Calculated properties

| compound | symmetry | functional | result | observed |
|---|---|---|---|---|
| Bi3O4Br | P4/mmm | r2SCAN+rVV10 | density 8.94 g/cm³; cohesive energy 3.89 eV/atom | - |
| CdMoBr6 | P312 | r2SCAN+rVV10 | density 4.88 g/cm³; energy above competing phases 20 meV/atom; cohesive energy 2.81 eV/atom; states at Fermi level 0.54 per eV per atom | - |
| CrV4N5 | Amm2 | PBE | density 6.38 g/cm³; energy above competing phases -1 meV/atom; cohesive energy 6.25 eV/atom; states at Fermi level 0.31 per eV per atom | - |
| Pd2GaSi | P2_1 | r2SCAN | density 8.99 g/cm³; energy above competing phases 68 meV/atom; cohesive energy 4.44 eV/atom; states at Fermi level 0.32 per eV per atom | - |
| AgMnCrO4 | Imma | r2SCAN | density 5.91 g/cm³; energy above competing phases 86 meV/atom; cohesive energy 4.72 eV/atom | - |
| Li3Y3Al8 | Immm | PBE | density 3.04 g/cm³; energy above competing phases 69 meV/atom; cohesive energy 3.55 eV/atom; states at Fermi level 0.38 per eV per atom | - |
| RbMgAs | P-6m2 | r2SCAN+rVV10 | density 3.23 g/cm³; energy above competing phases 163 meV/atom; cohesive energy 2.58 eV/atom | - |
| CeTcAl2 | Cmcm | PBE | density 6.28 g/cm³; energy above competing phases -56 meV/atom; cohesive energy 5.01 eV/atom; states at Fermi level 0.52 per eV per atom | - |
| Mn3Co4Ga | P4/mmm | r2SCAN | density 8.54 g/cm³; cohesive energy 4.09 eV/atom; states at Fermi level 0.67 per eV per atom | - |
| Sc2CF2 | P-3m1 | r2SCAN | density 3.70 g/cm³; energy above competing phases -63 meV/atom; cohesive energy 6.18 eV/atom | - |
| Y2Ni2Pb | P4/mbm | r2SCAN | density 8.21 g/cm³; energy above competing phases 64 meV/atom; cohesive energy 4.55 eV/atom; states at Fermi level 0.57 per eV per atom | - |
| lithium tungsten oxide(IV) | - | r2SCAN | density 6.04 g/cm³; energy above competing phases 7 meV/atom; cohesive energy 5.63 eV/atom | - |
| BaSrZr2O6 | Pmc2_1 | r2SCAN | density 5.80 g/cm³; energy above competing phases 11 meV/atom; cohesive energy 6.81 eV/atom | - |
| Er2Rh5Zn3 | R-3m | r2SCAN | density 11.23 g/cm³; energy above competing phases 9 meV/atom; states at Fermi level 0.43 per eV per atom | - |
| BaFe2O2S2 | C2/m | r2SCAN | density 3.92 g/cm³; cohesive energy 4.87 eV/atom | - |
| Ba3Cd2O3Se2 | R3m | r2SCAN+rVV10 | density 5.77 g/cm³; cohesive energy 4.38 eV/atom | - |
| MgTiSeCl3 | P3m1 | r2SCAN+U+rVV10 | density 3.14 g/cm³; energy above competing phases 33 meV/atom | - |
| LaY2In3 | P-3m1 | PBE | density 6.48 g/cm³; cohesive energy 3.76 eV/atom; states at Fermi level 0.57 per eV per atom | - |
| silver tetraiodobismuthate (AgBiI4) | P2/m | r2SCAN+rVV10 | density 6.09 g/cm³; energy above competing phases 13 meV/atom; cohesive energy 2.34 eV/atom | - |
| yttrium iron garnet (Y3Fe5O12) | C2 | r2SCAN+U | density 4.93 g/cm³; energy above competing phases 197 meV/atom | Y3Fe5O12 (garnet, Ia-3d): density = 5.169 g/cm³ (theoretical density from lattice constant) |
| Li9Ni2O4F5 | Immm | r2SCAN+rVV10 | density 3.32 g/cm³; energy above competing phases 10 meV/atom; cohesive energy 4.45 eV/atom | - |
| Y2MgMnO6 | P2_1/c | r2SCAN+U | density 5.39 g/cm³; energy above competing phases -27 meV/atom | - |
| Bi2FeCrO6 | R3 | r2SCAN+U | density 8.42 g/cm³ | - |
| NaBPO4F | P2_1 | r2SCAN | density 2.28 g/cm³; energy above competing phases 15 meV/atom; cohesive energy 5.43 eV/atom | - |